Computed values

Crystal & Case & Functional & Remark & Result \\
\hline
a-In-Zn-O (cation ratio In:Zn = 5:1) & In atom (bonded to 5 O; 3.14 Å from the defect) at an O vacancy holding one H (charge +1; as H on metal; the missing O was bonded to 3 In; nearest metals In at 2.1 Å, In at 2.3 Å, In at 2.5 Å, In at 3.1 Å and In at 3.2 Å) & LAK on r²SCAN geometries & such values missed their lab check, which had only other elements; a learned potential made the glass & ¹¹⁵In quadrupolar coupling constant C_Q 219 MHz \\
amorphous In-Ga-Zn-O (In:Ga:Zn = 2:1:3) & In atom (bonded to 5 O; to 6 O without the defect; 2.92 Å from the defect) at interstitial H (charge -1; as H on metal; nearest metals Zn at 1.6 Å, Zn at 1.7 Å, In at 2.9 Å, In at 3.1 Å and Zn at 3.3 Å) & LAK on r²SCAN geometries & such values missed their lab check, which had only other elements; a learned potential made the glass; usually not the lowest form at this charge; the sign means little, as η is near 1 & ¹¹⁵In quadrupolar coupling constant C_Q -151 MHz \\
low-density amorphous InGaZnO$_{4}$ (5.53 g/cm³) & In atom (bonded to 6 O; 3.09 Å from the defect) at interstitial H (charge -1; as a hydroxyl; nearest metals Zn at 2.6 Å, In at 2.8 Å, Ga at 2.9 Å, Ga at 2.9 Å and In at 3.1 Å) & LAK on r²SCAN geometries & such values missed their lab check, which had only other elements; a learned potential made the glass; it may ionize in a larger cell; metals trap two of the electrons, and in HSE06 such forms are almost never as stable as charge +1 & ¹¹⁵In quadrupolar coupling constant C_Q -147 MHz \\
amorphous In-Ga-Zn oxide (In:Ga:Zn = 10:1:1) & In atom (neighbours O at 2.08, 2.11, 2.14, 2.14 and 2.20 Å; nearest metal In at 3.15 Å; 2.43 Å from the defect) at an O vacancy (charge +2; the missing O was bonded to 4 In; nearest metals In at 2.3 Å, In at 2.4 Å, In at 2.4 Å, In at 2.8 Å and In at 3.4 Å) & LAK on r²SCAN geometries & such values missed their lab check, which had only other elements; a learned potential made the glass & ¹¹⁵In quadrupolar coupling constant C_Q 146 MHz; asymmetry parameter of the nuclear quadrupole interaction 0.32 \\
a-In-Ga-O (cation ratio In:Ga = 3:1) & In atom (bonded to 6 O; 3.66 Å from the defect) at an O vacancy holding one H (charge +1; as H on metal; the missing O was bonded to 2 In and 1 Ga; nearest metals Ga at 1.8 Å, In at 2.6 Å, In at 2.6 Å, Ga at 2.9 Å and In at 3.6 Å) & HSE06 on r²SCAN geometries & such values missed their lab check, which had only other elements; a learned potential made the glass & ¹¹⁵In quadrupolar coupling constant C_Q -103 MHz \\
amorphous In-Ga-Zn-O (In:Ga:Zn = 4:2:3) & In atom (bonded to 6 O at 2.11 to 2.33 Å), defect-free, quenched sample 1 & HSE06 on r²SCAN geometries & such values missed their lab check, which had only other elements; a learned potential made the glass & ¹¹⁵In quadrupolar coupling constant C_Q 192 MHz \\
amorphous In-Ga-Zn oxide (In:Ga:Zn = 2:2:1) & In atom (bonded to 5 O; 3.19 Å from the defect) at interstitial H (charge -1; as a hydroxyl; nearest metals In at 2.5 Å, In at 2.7 Å, Ga at 2.8 Å, In at 2.8 Å and In at 2.9 Å) & DFT (r2SCAN) & such values missed their lab check, which had only other elements; a learned potential made the glass; metals trap two of the electrons, and in HSE06 such forms are almost never as stable as charge +1 & ¹¹⁵In quadrupolar coupling constant C_Q -68 MHz; asymmetry parameter of the nuclear quadrupole interaction 0.83 \\
amorphous In-Ga-Zn-O (In:Ga:Zn = 1:1:2) & In atom (bonded to 4 O; to 5 O without the defect; 2.63 Å from the defect) at an O vacancy holding one H (charge +1; as H on metal; the missing O was bonded to 3 In and 1 Zn; nearest metals Zn at 1.9 Å, In at 2.2 Å, In at 2.3 Å, In at 2.7 Å and Zn at 3.6 Å) & HSE06 on r²SCAN geometries & such values missed their lab check, which had only other elements; a learned potential made the glass; includes a lasting rearrangement of the glass & ¹¹⁵In quadrupolar coupling constant C_Q -380 MHz \\